crystal & space group & functional & electron band mass [mₑ] \\
\hline
Al2InAs2Sb & I-4m2 & PBE & 0.05 \\